Simulation summary

compound & symmetry & case & method & remark & result \\
\hline
ZrC (zirconium carbide) & Fm-3m & Au diffusion via vacancies, on C's site, paired with a vacancy of C, rich limits set by the pure elements or spontaneous vacancies, ignoring other compounds & optB86b-vdW on r2SCAN geometries & the same calculation in r2SCAN missed its lab check; diffusion in real samples may be far faster & Q with thermal equilibrium vacancies (Zr-rich limit) 3.35 eV; Q with thermal equilibrium vacancies (C-rich limit) 4.54 eV \\
Ta-O bond breaking by HF$_{2}$⁻(aq) in Ta$_{2}$O$_{5}$ modeled as a TaO(OH)$_{2}$-OTaO(OH)$_{2}$ cluster & - & 6 further explicit waters, etchant at 1 mol/L, a path on which the metal first binds the new group & PBE0-D3(BJ)/SMD//B3LYP-D4 & this method missed its lab check; the change with temperature is unreliable; rough, as its top isn't a saddle; the metal has fewer neighbors than in many solids, so may react far more easily than its film; the metal may hold too few waters; ωB97M-V's barriers on metals are below measured ones; forms with a further bridge, which can be much lower, were left out & log10 of the per-bond transition state theory rate in s⁻¹ at 80 °C in 1 M etchant 4.3 \\
rhombohedral LAO & R-3c & substitutional Ge on the Al site & DD-RSH-CAM & r2SCAN misplaces the host's 4f levels; a lower state may be missing; the host's gap may be too wide; this method missed its lab check & transition level (+1/-1) above E$_{v}$ 6.27 eV; transition level (+1/-1) below E$_{c}$ 0.15 eV \\
interstitial H in non-crystalline In-La oxide of metal ratio In:La = 5:1 & - & mean over 5 sites with 2 In around the site & HSE06 & a learned potential made the glass; not checked against measurements & lowest barrier for a single H hop between metal atoms, charge state -1 0.58 eV \\
N diffusion along the coincidence interface of Mo(110) with bcc Ta(110) & - & matched at 9:8 surface cells, rotated by 19.5°, Ta strained by 1.1% and 1.1% & RPBE & the same calculation in r2SCAN missed its lab check; an idealized interface; metastable, as the host can rebuild around the defect; the defect probably lies lower away from the interface; an atom of the conductor has entered the other material & segregation energy referenced to the solute's lowest-energy site in bulk Mo (negative values favor segregation) -1.91 eV \\
α-quartz silica & - & substitutional Ga on the Si site complexed with a Li interstitial defect, charge -1, spin 1/2, about C1 symmetry, nucleus: Ga with 4 O at 1.85 to 2.11 Å, part of the defect and with the most spin & DD-PBE0 on HSE06 geometries & this charge is never the stable one & e²qQ/h for ⁶⁹Ga 30.5 MHz; spin-up minus spin-down electron count in the atom's Voronoi cell 0.499 electrons \\
H substituted for one N atom 2.4 Å below the N-terminated ε-TaN(10-11) surface & - & - & BEEF-vdW on rescaled rev-vdW-DF2 geometries & the same calculation in rev-vdW-DF2 missed its lab check on pure metals; metastable, as the impurity lies lower away from the site & substitution energy (H taken from gaseous ½ H2, N returned to gaseous NH3 minus 3/2 H2) 2.37 eV; segregation energy ΔE$_{seg}$ referenced to a like site 4.8 Å beneath the surface (negative values favour this site) -0.48 eV \\
V_O defect in the vicinity of the interface between Al$_{2}$O$_{3}$ and the As-terminated (001) surface of GaAs & - & 4.7 Å into the amorphous Al2O3 from interface 1, the upper As-terminated (001) face of GaAs against Al2O3, at a site bonded to 2 Al & HISS & one site in one model; shallow levels aren't counted & defect charge q stable over the whole GaAs bandgap 0.00 e \\
zinc-blende InP & F-43m & interstitial In, net spin 1 μB at charge +2 and 0 μB at charge +1 & r²SCAN & such values missed their lab check & structural relaxation energy of the q = +2 state from the atomic positions of the q = +1 state 0.18 eV; HR factor, q = +2, starting at the q = +1 geometry 7.6; effective phonon energy at charge +2, +2/+1 configuration coordinate 22 meV; structural relaxation energy of the q = +1 state from the atomic positions of the q = +2 state 0.15 eV; HR factor, q = +1, starting at the q = +2 geometry 6.7; effective phonon energy at charge +1, +2/+1 configuration coordinate 21 meV \\
Gd:HfO$_{2}$ in the antipolar Pbca phase, 12.5 cation% Gd, with compensating V_O on 3.12% of O sites & - & clamped to the polar phase's (111) plane at +2% biaxial strain, in its own lowest orientation, one quasi-random Hf28Gd4O62 cell & HSE06 on r2SCAN+rVV10 geometries & not checked against measurements; 4f levels left out & computed E$_{gap}$ (counting any defect levels) 5.64 eV \\
the gas-phase protolysis NiCl2 + HBr → NiBrCl + HCl & - & - & ωB97X-D3(BJ) & - & Ni–Br internuclear separation for the new bond in the first-listed product 2.20 angstrom; Ni–Br Mayer bond order in the first product (new bond) 1.19; Hirshfeld charge of Ni in the first product 0.38 e; H-Cl distance (new bond, second product) 1.28 angstrom; H–Cl Mayer bond order in the second product (new bond) 0.99 \\
monoclinic zirconium dioxide & - & substitutional Nb on the Zr site complexed with substitutional Si on the Zr site, charge -1, spin 1, about C1 symmetry & r2SCAN on HSE06 geometries & - & total spin population on the Nb atoms 1.43 electrons; total spin population on the O atoms 0.40 electrons; total spin population on the Si atoms 0.01 electrons; total spin population on the Zr atoms 0.16 electrons \\
w-aluminum nitride & - & substitutional B on the Al site complexed with substitutional Ge on the Al site, charge -1, atom: Ge with 3 N at 2.00 to 2.05 Å, part of the defect & r2SCAN ΔSCF & such values missed their lab check & ΔE$_{B}$(Ge 2p) relative to Ge_Al (q = +1) -2.63 eV; initial-state term of ΔE$_{B}$(Ge 2p) (reference: Ge on the Al site, defect charge +1) -2.38 eV; final-state screening term in ΔE$_{B}$(Ge 2p) relative to Ge_Al(q = +1) -0.25 eV \\
A-type lanthana & - & substitutional N on the O site, net spin 0 μB at charge +7 and 1 μB at charge +6, in a metastable form at charge +6 & HSE06 & it has rearranged away from the named sites; one charge is never the lowest (negative U); an unsure charge correction; such values missed their lab check & structural relaxation energy of the q = +7 state from the atomic positions of the q = +6 state 1.16 eV; HR factor, q = +7, starting at the q = +6 geometry 61; effective phonon energy at charge +7, +7/+6 configuration coordinate 15 meV; structural relaxation energy of the q = +6 state from the atomic positions of the q = +7 state 1.16 eV; HR factor, q = +6, starting at the q = +7 geometry 60; effective phonon energy at charge +6, +7/+6 configuration coordinate 15 meV \\
SrTiO$_{3}$ in the cubic Pm-3m structure with 3.7% of the Ti atoms replaced by Ge (6.2×10²⁰ cm⁻³) & - & periodic array of neutral dopants, at the undoped r2SCAN lattice, no spin-orbit coupling & TASK on r2SCAN geometries & not checked against measurements & number of free charge carriers in the host bands per impurity atom 0.00 \\
reaction NiCp(NO)* → Ni(cyclo[CCHCHCHCH])(NO)* + H* on Si-terminated NiSi2(111) precovered with 5.2 CH3 per nm² & - & 1.15 nm² cell & harmonic transition-state theory on RPBE//rev-vdW-DF2 & may be too fast, as any rise to the separated fragments isn't counted & log10 of the reactive sticking coefficient at 300 °C, neglecting site blocking by the layer -20.7 \\
Al diffusion along the coincidence interface of Mo(110) with Ti-terminated TiN(111) & - & matched at 14:13 surface cells, rotated by 0.8°, TiN strained by 0.2% and -2.7% & r²SCAN & this method missed its lab check; an idealized interface; may depend on the cell's width & E$_{m}$ of the Al interstitial/interstitialcy along [-111] 1.10 eV; E$_{m}$ of the Al interstitial/interstitialcy along [1-12] 1.10 eV \\
zinc-blende AlAs & F-43m & Si on Al's site next to Te on As's site, charge 0, atom: Si with 3 As at 2.41 Å and 3 Al at 2.93 to 2.94 Å, part of the defect & HSE06 ΔSCF on r2SCAN geometries & such values missed their lab check; one k-point can split like atoms by about 0.3 eV; the frozen core may make Si's shifts 10 to 20% too large & ΔE$_{B}$(Si 2p) relative to Si_Al (q = +1) -1.59 eV \\
amorphous SiO2 on amorphous InGaZnO4 & - & O atom (bonded to 2 Si at 1.62 Å with an angle of 123°; 4.8 Å from the defect's centre; 5.7 Å into the amorphous SiO2 from the interface) at an O vacancy (charge 0; 3.2 Å into the amorphous SiO2 from the interface) in a stack & PBEsol ΔSCF on HSE06 geometries & atoms' shifts narrowly missed their lab check; one small model of the interface; includes this model's interface dipole & E$_{B}$ − ⟨E$_{B}$⟩ for O 1s (average taken inside the amorphous InGaZnO$_{4}$ without the defect) 1.41 eV; oxygen 1s chemical shift excluding final-state screening, referred to the average photoemission line inside the amorphous InGaZnO$_{4}$ film without the defect -0.47 eV; core-hole screening part of the oxygen 1s XPS peak shift from the mean position inside the defect-free amorphous InGaZnO$_{4}$ layer 1.88 eV \\
bulk GaAs (F-43m) in which 3.12% of the gallium sites are occupied by lead (impurity density 6.9×10²⁰ cm⁻³) & - & periodic charge-neutral doping, pristine r2SCAN lattice constants, SOC not included & TASK on r2SCAN geometries & not checked against measurements & computed ⟨E⟩ − E$_{v}$ of the majority-spin impurity band in the bandgap 1.31 eV; computed lower edge of the majority-spin in-gap impurity band relative to the VBM 0.85 eV; computed majority-spin in-gap impurity band maximum above the valence band edge 1.43 eV; fractional occupancy f of the majority-spin impurity band within the gap 93 %; Pb contribution to the majority-spin impurity band in the band gap 27 %; contribution of the atoms neighboring Pb to the majority-spin in-gap impurity band 48 % \\
interface-adjacent O interstitial in the Al$_{2}$SiO$_{5}$/GaN(0001) heterostructure & - & 1.3 Å into the amorphous Al2SiO5 from interface 2, the N face, (000-1), of GaN against Al2SiO5, bonded to 2 Al + 1 Si at charge +2, bonded to 3 Al at charge -2 & r²SCAN & one site in one model; one charge is only metastable; the glass itself may hold the carrier; the defect moves or rebonds away from this site; the same calculation in HSE06 missed its lab check & +1/0 CTL relative to the GaN VBM -0.24 eV \\
(103)[010] symmetric tilt grain boundary in C11b MoSi2 & - & pulled along its normal at 0 K with the lateral lattice held, 36-site bicrystal 3.2 Å across at its narrowest with boundaries 12 Å apart, 450 eV cutoff, strain counted from the clean bicrystal's length, tension positive & r²SCAN & not fully relaxed & normal stress at 14.25% elongation 23.5 GPa; normal stress at 15% elongation 22.0 GPa \\
reaction Hf(CH3O)(MeCp)2(CH3)* + H* → Hf(CH3O)(MeCp)2* + CH4* on Hf/N-terminated HfN(100) & - & - & rev-vdW-DF2 & this method puts whole depositions too far uphill & surface reaction energy ΔE, each adsorbate in its own cell 0.02 eV \\
initially bare rutile SnO2(110), after replacing 2.3 O per nm² by S & - & 1.29 nm² cell & r2SCAN+rVV10 & from a provisional projection; sensitive to the slab's thickness & baseline mean ICOHP per surviving Sn–O back bond, prior to modification, surface Sn that goes on to bond 1 added S -4.31 eV; avg. ICOHP (Sn–O back bonds, intact), after modification, surface Sn bound to 1 added S -4.30 eV \\
clean Ir(111) surface & - & band of the umbrella of CH3 bonded to C (2 modes per cell) at the reacting site after the step ZnEt* → Zn* + Et* (earlier: ZnEt2 dissociates at its bond to Et), 1.0 nm² cell & r2SCAN+rVV10 & such values missed their lab check in r2SCAN+rVV10; noisy force constants; the product may have lower forms & intensity-weighted centroid of the harmonic frequencies 1369 cm-1 \\
orthorhombic Sb2Se3 & Pnma & Ba on Sb's site, on the 4c site with 6 Se neighbours at a mean 2.95 Å & DD-RSH-CAM & this method missed its lab check & transition level (+1/-1) above E$_{v}$ 0.32 eV; transition level (+1/-1) below E$_{c}$ 1.05 eV \\
shorted FeCAP made of (001)-oriented Pca21 ZrO$_{2}$ and Mo(110) electrodes & - & 8 cation planes thick, bcc Mo strained to fit the film, abrupt single-domain model, polarization counted from cubic fluorite, with 1/2 O removed and 1/2 N added for each outermost cation at its top interface, polarized away from the top interface & PBEsol on r2SCAN+rVV10 geometries & not checked against measurements; includes any change in the interface's reconstruction & energy change from the stoichiometric interface (relative to O2 and N2 at 0 K, uncorrected) 2.06 eV per O replaced \\
amorphous Si2N2O with 1.7 NH2, 3.4 OH and 3.4 NH per nm² & - & C atom (bonded to 3 H and C) of intact adsorbed butanal, coverage 0.85 per nm² & PBEsol ΔSCF on r2SCAN+rVV10 geometries & its lab check passed, but had no case like this; one small patch, and a learned potential made the glass; the surface is metastable, as it has a lower form & C 1s core-level binding energy (CLBE, from the surface's pre-adsorption vacuum level, aligned to one measured peak) 289.89 eV \\
amorphous In-Ga-Zn oxide (In:Ga:Zn = 5:1:6) & - & In atom (bonded to 6 O; 3.81 Å from the defect) at an O vacancy with one H 2.7 Å away (charge -1; as H on metal; the missing O was bonded to 1 In, 1 Ga and 1 Zn; the metals nearest to the vacant site are Ga at 1.6 Å, Zn at 1.7 Å, In at 2.3 Å, Zn at 3.2 Å and Zn at 3.7 Å) & HSE06 on r2SCAN geometries & such values missed their lab check, which had only other elements; a learned potential made the glass; it may ionize in a larger cell; metals trap two of the electrons, and in HSE06 such forms are almost never as stable as charge +1 & C_Q(¹¹⁵In) -163 MHz \\
alpha-quartz germania & P3$_{1}$21 & substitutional Mg on the Ge site, net spin 0 μB at charge 0 and 1 μB at charge -1, in a metastable form at charge -1 & HSE06 + one-dimensional multiphonon theory & it has rearranged away from the named sites; one vibration describes it poorly; such values missed their lab check badly, and real capture can be far faster & σ$_{n}$(T = 300 K) for direct multiphonon capture of an electron at a defect of charge 0 5.5e-22 cm²; σ$_{n}$(T = 450 K) for direct multiphonon capture of an electron at a defect of charge 0 2.1e-19 cm²; nonradiative electron capture coefficient at 300 K, direct multiphonon emission, for a center initially in charge state 0 9.9e-15 cm³/s; activation energy of the electron capture cross-section near 300 K, charge state 0 0.46 eV \\
β-gallium(III) oxide & C2/m & substitutional Be on the Ga site complexed with substitutional Ca on the Ga site, charge -1, spin 1/2, on the Ga site with 4 O at a mean 1.84 Å and the Ga site with 6 O at a mean 2.00 Å, about C1 symmetry, nucleus: Ca with 6 O at 2.15 to 2.35 Å, part of the defect, 2.33 Å from the atom with the most spin & PBEsol on HSE06 geometries & - & eQV_zz/h for ⁴³Ca -3.64 MHz; spin-up minus spin-down electron count in the atom's Voronoi cell 0.000 electrons \\
a 2-atom Zn cluster on bare GaN(10-10) & - & lowest heaped or upright form & r2SCAN+rVV10 & - & shortest Zn-Zn bond length in the cluster 2.52 angstrom; shortest bond length to surface N 2.02 angstrom; Q$_{Bader}$ of the cluster 0.41 e; m$_{s}$ of the cluster (Hirshfeld, net) 0.0 μB; E$_{adh}$ (vs. isolated cluster at its as-adsorbed geometry, positive if bound) 1.78 eV \\